Simulation summary

* hexagonal La2Th (P6/mmm, No. 191): r2SCAN+rVV10 magnetic moment per atom 0.00 μ_B/atom